{"formula": "amorphous Al2O3 film surface with an areal OH density of 7.2/nm²", "case": "reaction O-H* + SiH2Cl2 → O-SiH2Cl* + HCl, 1.11 nm² cell", "xc": "optB88-vdW//r2SCAN+rVV10", "remark": "r2SCAN+rVV10 missed its lab check on barriers; includes a surface proton's move; one patch of a glass that a learned potential made; other bonds change too; the saddle covers only part of the step; the slab has a lower form", "transition-state energy relative to the adsorbed state [eV]": 0.20}
{"formula": "amorphous MgAl2O4", "case": "reaction Al-O + H2O → Al-OH + H-O of one molecule with one Al-O bond, at one 1.84 Å bond picked for a low transition state, with the attacked Al bonded to 5 O, and the leaving O to 2 Al and 1 Mg at angles of 94° and 141° to the bond", "xc": "rev-vdW-DF2 on r2SCAN+rVV10 geometries", "remark": "barely checked against measurements; a learned potential made the glass; other bonds change too; probably about 0.2 eV too low, to judge by coupled cluster on molecules; the search is unsure in glasses with a metal; includes the molecule's move from another atom, where it may react more easily; leaves out any barrier to the bond's final parting", "activation energy E_a from the lowest-energy pre-reaction state at the bond [eV]": 0.61}
{"formula": "dimerized Ge(100)-(2×1) with one terminal Ge-Cl bond per dimer atom", "case": "etch step (*Ge)2(*GeCl)GeCl + HF(g) → (*Ge)2GeClF + *GeHCl (HF breaking the Ge-Ge dimer bond), 1.28 nm² cell", "xc": "rev-vdW-DF2//r2SCAN+rVV10", "remark": "r2SCAN+rVV10 missed its lab check on barriers", "ΔE‡ relative to the adsorbed reactants [eV]": 1.34, "TS energy relative to isolated reactants [eV]": 1.12, "back-reaction barrier [eV]": 0.67, "largest energy rise from any state to a later one on the reaction profile (overall barrier) [eV]": 1.34}
{"formula": "Si(001) 2×1 surface without co-adsorbates", "case": "reaction GeH3* → GeH2* + H* (decomposition of an adsorbed fragment; the group's H moves to a surface Si atom that is bonded to its site, and its Ge atom bonds to a surface Si atom that is bonded to its site) at neighbouring atoms of two dimers in one row (Si-GeH3 and Si-H), 2.36 nm² cell", "xc": "RPBE//r2SCAN+rVV10", "remark": "r2SCAN+rVV10 missed its lab check on barriers; a state with two lone dangling bonds may have a lower, spin-polarized form; the path was followed in a higher electronic state", "forward activation energy [eV]": 0.40, "reverse barrier height E_b,rev [eV]": 0.48}
{"formula": "hydroxylated HfO2 (monoclinic) (-111), 2.3 terminal + 2.3 bridging OH/nm^2", "case": "reaction O-H* + ZnEt2 → O-ZnEt* + C2H6 (first ligand exchange), 1.31 nm² cell", "xc": "RPBE//r2SCAN+rVV10", "remark": "r2SCAN+rVV10 missed its lab check on barriers; a higher saddle may lie on the way", "forward reaction barrier from the adsorbed state [eV]": 0.65, "E_TS relative to separated reactants [eV]": 1.17, "energy barrier of the reverse surface reaction, from adsorbed products [eV]": 1.52, "overall activation energy, largest rise from any state to a later one, with desorption included [eV]": 1.17}
{"formula": "α-quartz SiO2(0001) at a coverage of 9.7 F nm⁻²", "case": "etch step (*O)SiF3 + CF2(g) → SiF3-CF2-*O (CF2 inserting into the Si-O back bond; once the site has reacted with 1 HF), 1.44 nm² cell", "xc": "rev-vdW-DF2//r2SCAN+rVV10", "remark": "r2SCAN+rVV10 missed its lab check on barriers", "ΔE‡ relative to the adsorbed reactants [eV]": 1.06, "TS energy relative to isolated reactants [eV]": 0.87, "back-reaction barrier [eV]": 1.45, "largest energy rise from any state to a later one on the reaction profile (overall barrier) [eV]": 1.06}
{"formula": "a-Na2Si2O5", "case": "reaction Si-O + H2O → Si-OH + H-O of one molecule with one Si-O bond, at the bond with the lowest transition state found", "xc": "r2SCAN+rVV10", "remark": "barely checked against measurements; a learned potential made the glass; probably about 0.2 eV too low, to judge by coupled cluster on molecules; the search is unsure in glasses with a metal; the attacked bond doesn't fully break; includes the molecule's move from another atom, where it may react more easily", "activation energy E_a from the lowest-energy pre-reaction state at the bond [eV]": 0.71}
{"formula": "pristine W(110)", "case": "reaction Hf(OtBu)4 → C16H35HfO4* + H* (by C-H scission; Hf(OtBu)4 = tetrakis(tert-butoxo)hafnium), 1.48 nm² cell", "xc": "optB88-vdW//r2SCAN+rVV10", "remark": "r2SCAN+rVV10 missed its lab check on barriers", "transition-state energy relative to the adsorbed state [eV]": 0.53, "E_TS relative to the separated reactants [eV]": -2.36}
{"formula": "TiN (100), bare", "case": "reaction Ru(dmbd)(CO)3 → Ru(CO)3* + dmbd* (Ru(dmbd)(CO)3 = tricarbonyl(2,3-dimethylbutadiene)ruthenium), 1.16 nm² cell", "xc": "RPBE//r2SCAN+rVV10", "remark": "r2SCAN+rVV10 missed its lab check on barriers; from a constrained structure, not a true saddle", "transition-state energy relative to the adsorbed state [eV]": 1.33, "E_TS relative to the separated reactants [eV]": 1.98}
{"formula": "AlN(0001), with NH2 on three in four of the top Al atoms and NH3 on the rest", "case": "reaction N-H* + HfCp(OMe)3 → N-Hf(OMe)3* + CpH (HfCp(OMe)3 = (cyclopentadienyl)trimethoxohafnium), 1.00 nm² cell", "xc": "HSE06-D3(BJ)//r2SCAN+rVV10", "remark": "r2SCAN+rVV10 missed its lab check on barriers; a lower path may exist; the polar slab has an unscreened field", "transition-state energy relative to the adsorbed state [eV]": 1.88, "E_TS relative to the separated reactants [eV]": 1.08}
{"formula": "otherwise H-covered 4H-SiC(0001) with bilayer steps", "case": "reaction Al(CH3)3(g) → Al(CH3)2* + CH3* (dissociative adsorption; Al(CH3)2 goes to the C atom and CH3 to the Si atom) at an atom of a step's edge and a top atom bonded to it (bare C and bare Si), 2.62 nm² cell", "xc": "r2SCAN+rVV10", "remark": "this method missed its lab check on barriers; a lower path may exist; no saddle was found", "activation barrier relative to the start of the reaction pathway [eV]": 0.00}
{"formula": "clean m-ZrO2(-111)", "case": "etch step *ZrCl + *O + HCl(g) → *ZrCl-Cl + *O-H (HCl splitting its H-Cl bond; once the site has reacted with 1 HCl), 1.33 nm² cell", "xc": "RPBE//r2SCAN+rVV10", "remark": "not checked against measurements; a barrierless path may exist; a higher saddle may lie on the way; no saddle was found", "E_a from the initial state of the path [eV]": 0.62}
{"formula": "pristine Ta(110)", "case": "reaction aniline → NHPh* + H* (by N-H scission), 1.23 nm² cell", "xc": "rev-vdW-DF2//r2SCAN+rVV10", "remark": "r2SCAN+rVV10 missed its lab check on barriers", "transition-state energy relative to the adsorbed state [eV]": 0.73, "E_TS relative to the separated reactants [eV]": -2.41}
{"formula": "clean Ge(001)-(2×1) surface", "case": "reaction 2 As (top layer) → As2(g) + a dimer vacancy (desorption of a group V dimer) at the two atoms of one dimer (bare As and bare As), 2.56 nm² cell", "xc": "HSE06-D3(BJ)//r2SCAN+rVV10", "remark": "not checked against measurements; no saddle was found", "forward activation energy [eV]": 5.03}
{"formula": "bare (101) surface of anatase TiO2", "case": "etch step Br2(g) → Br (on 1 O) + Br (on 1 Ti) (Br2 breaking its Br-Br bond), 1.16 nm² cell", "xc": "HSE06-D3(BJ)//r2SCAN+rVV10", "remark": "not checked against measurements; a lower path may exist", "ΔE‡ relative to the adsorbed reactants [eV]": 1.18, "TS energy relative to isolated reactants [eV]": 0.57, "back-reaction barrier [eV]": 0.38, "largest energy rise from any state to a later one on the reaction profile (overall barrier) [eV]": 1.18}
{"formula": "bare InN(11-20)", "case": "reaction Ge (adatom) + In (top layer) → Ge (top layer) + In (adatom) (an adatom's exchange into the top layer), 1.40 nm² cell", "xc": "HSE06-D3(BJ)//r2SCAN+rVV10", "remark": "not checked against measurements", "forward activation energy [eV]": 0.78, "reverse reaction barrier measured from an intermediate [eV]": 2.27}
{"formula": "a-Si2N2O surface with 1.7 NH2 nm⁻², 3.4 OH nm⁻² and 3.4 NH nm⁻²", "case": "reaction O-H* + B2H6 → O-BH2* + BH3* + H2 (with further changes of bonds), 1.18 nm² cell", "xc": "ωB97M-V//r2SCAN+rVV10", "remark": "r2SCAN+rVV10 missed its lab check on barriers; a lower path may exist; its edge-sharing tetrahedra may be unusually reactive; one patch of a glass that a learned potential made; other bonds change too; the slab has a lower form", "transition-state energy relative to the adsorbed state [eV]": 0.95, "E_TS relative to the separated reactants [eV]": 0.53}
{"formula": "hydroxylated wurtzite ZnO(0001) surface with a bridging OH density of 5.6 nm⁻²", "case": "reaction O-GaEt2* + H2O → O-GaEt(OH)* + C2H6 (co-reactant's ligand exchange; following O-H* + GaEt3 → O-GaEt2* + C2H6; the grafted Ga is bonded to one O and one OH of the surface), 1.08 nm² cell", "xc": "rev-vdW-DF2//r2SCAN+rVV10", "remark": "r2SCAN+rVV10 missed its lab check on barriers; a higher saddle may lie on the way; the barrier may be largely the molecule's release from another site; the polar slab has an unscreened field; the saddle covers only a later part of the step", "forward reaction barrier from the adsorbed state [eV]": 1.42, "E_TS relative to separated reactants [eV]": 0.11, "energy barrier of the reverse surface reaction, from adsorbed products [eV]": 1.39}
{"formula": "amorphous WO3 slab with a surface OH density of 4.1 per nm², modeling the native oxide on tungsten", "case": "reaction BuPO3H2 → O2P(OH)Bu* + H* (by O-H scission; BuPO3H2 = butylphosphonic acid), 1.46 nm² cell", "xc": "HSE06-D3(BJ)//r2SCAN+rVV10", "remark": "r2SCAN+rVV10 missed its lab check on barriers; a lower path may exist; one patch of a glass that a learned potential made", "transition-state energy relative to the adsorbed state [eV]": 0.40, "E_TS relative to the separated reactants [eV]": -1.22}
{"formula": "clean Si(001)-(2×1) surface", "case": "reaction SiH3Cl(g) → SiH2Cl* + H* (dissociative adsorption; SiH2Cl goes to the Ge atom and H to the Si atom) at the two atoms of one dimer (bare Si and bare Ge), 2.36 nm² cell", "xc": "RPBE//r2SCAN+rVV10", "remark": "r2SCAN+rVV10 missed its lab check on barriers", "forward reaction barrier from the adsorbed state [eV]": 0.36, "E_TS relative to separated reactants [eV]": 0.36, "reverse barrier height E_b,rev [eV]": 1.61}
{"formula": "bare Ru(0001)", "case": "reaction MoO2Cl2 → MoOCl2* + O* at a full inhibitor layer of acetic acid (bound by AcOH → C2H3O2* + ½ H2; 7.6 per nm²), 1.57 nm² cell", "xc": "rev-vdW-DF2//r2SCAN+rVV10", "remark": "not checked against measurements; the adsorbed precursor is ionized, so this holds only at about one per cell; the inhibitors move aside, over an unknown barrier", "transition-state energy relative to the adsorbed state [eV]": 2.78}
{"formula": "amorphous Si3N4 with surface concentrations [F] = 4.3 nm⁻² and [NH] = 4.3 nm⁻²", "case": "etch step (*N)SiF3 + H2O(g) → *NH + SiF3(OH)(g) (H2O breaking the last Si-N back bond; once the site has reacted with 2 HF), at the Si that starts bonded to F at 1.57, F at 1.57, F at 1.58 and N at 1.68 Å, whose 1.68 Å bond breaks, 1.16 nm² cell", "xc": "r2SCAN+rVV10", "remark": "this method missed its lab check on barriers; a higher saddle may lie on the way; its edge-sharing tetrahedra may be unusually reactive; one patch of a glass that a learned potential made; one site of one small amorphous model; the reference surface relaxed to a lower form; the surface is metastable, as it has a lower form", "ΔE‡ relative to the adsorbed reactants [eV]": 1.33, "TS energy relative to isolated reactants [eV]": 0.63, "backward activation energy E_a,b (adsorbed products as reference) [eV]": 1.15}
{"formula": "hydrogen-covered silicon (001)-2×1 surface with a single antimony atom in the nearest like top-layer site without a bond to the reaction site", "case": "reaction H* + H* → H2(g) (recombinative desorption) at the two atoms of one dimer (Si-H and Si-H), no H on Sb, 2.36 nm² cell", "xc": "rev-vdW-DF2//r2SCAN+rVV10", "remark": "r2SCAN+rVV10 missed its lab check on barriers", "forward activation energy [eV]": 2.51, "energy barrier of the reverse surface reaction, from adsorbed products [eV]": 0.61}
{"formula": "a-InGaZnO4 surface with an areal OH density of 6.9 × 10¹⁴ cm⁻²", "case": "reaction O-GaCl2* + H2O → O-GaCl(OH)* + HCl (co-reactant's ligand exchange; following O-H* + GaCl3 → O-GaCl2* + HCl; the grafted Ga is bonded to one O and one OH of the surface), 1.16 nm² cell", "xc": "rev-vdW-DF2//r2SCAN+rVV10", "remark": "r2SCAN+rVV10 missed its lab check on barriers; one patch of a glass that a learned potential made; the barrier may be largely the molecule's release from another site", "barrier height ΔE‡ referenced to the adsorbed reactant state [eV]": 1.08, "TS energy relative to isolated reactants [eV]": 0.27, "reverse energy barrier from the product state before desorption [eV]": 0.03, "overall activation energy (maximum energy increase from any state to any later state, including desorption) [eV]": 1.50}
{"formula": "pristine Cu(111)", "case": "reaction Hf(MeCp)2Me(OMe) → C14H19HfO* + H* (by C-H scission; Hf(MeCp)2Me(OMe) = methoxo(methyl)bis(methylcyclopentadienyl)hafnium), 1.48 nm² cell", "xc": "RPBE//r2SCAN+rVV10", "remark": "r2SCAN+rVV10 missed its lab check on barriers", "transition-state energy relative to the adsorbed state [eV]": 2.11, "E_TS relative to the separated reactants [eV]": 2.70}
{"formula": "bare Mo(110)", "case": "reaction IMe → C5H7N2* + H* (by C-H scission; IMe = 1,3-dimethylimidazol-2-ylidene), 1.12 nm² cell", "xc": "rev-vdW-DF2//r2SCAN+rVV10", "remark": "r2SCAN+rVV10 missed its lab check on barriers", "transition-state energy relative to the adsorbed state [eV]": 0.94, "E_TS relative to the separated reactants [eV]": -2.45}
{"formula": "a-GeS2", "case": "reaction Ge-S + HF → Ge-F + H-S of one molecule with one Ge-S bond, at the bond with the lowest transition state found", "xc": "rev-vdW-DF2 on r2SCAN+rVV10 geometries", "remark": "barely checked against measurements; a learned potential made the glass; probably about 0.2 eV too low, to judge by coupled cluster on molecules; the molecule may have easier ways to react; a higher saddle may lie on the way", "activation energy E_a from the lowest-energy pre-reaction state at the bond [eV]": 0.15}
{"formula": "Cl-covered Co(0001) (1.2 Cl atoms per nm² on the terrace)", "case": "etch step *Co + *Cl → CoCl(g) (the Co is an adatom, and takes Cl from the terrace), 0.84 nm² cell", "xc": "rev-vdW-DF2//r2SCAN+rVV10", "remark": "not checked against measurements", "barrier height [eV]": 0.39, "transition-state energy relative to the adsorbed products [eV]": 0.14}
{"formula": "hydrogenated a-Si containing 10 atomic percent hydrogen (represented by H12Si108)", "case": "reaction Si-H + H2O → Si-OH + H2 of one molecule with one Si-H bond, at the bond with the lowest transition state found", "xc": "rev-vdW-DF2 on r2SCAN+rVV10 geometries", "remark": "barely checked against measurements; a learned potential made the glass; probably about 0.2 eV too low, to judge by coupled cluster on molecules", "activation energy E_a from the lowest-energy pre-reaction state at the bond [eV]": 1.54}
{"formula": "H-terminated GaP(001)-(2×2)", "case": "reaction In(CH3)3(g) + H* → In(CH3)2* + CH4(g) (exchange with a surface group; the molecule's C atom bonds to the surface group's H atom, and the rest of the molecule stays on the surface) at a surface P atom, one H on each dimer, 1.18 nm² cell", "xc": "rev-vdW-DF2//r2SCAN+rVV10", "remark": "not checked against measurements", "forward reaction barrier from the adsorbed state [eV]": 0.77, "E_TS relative to separated reactants [eV]": -0.06, "energy barrier of the reverse surface reaction, from adsorbed products [eV]": 1.66, "overall activation energy, largest rise from any state to a later one, with desorption included [eV]": 0.77}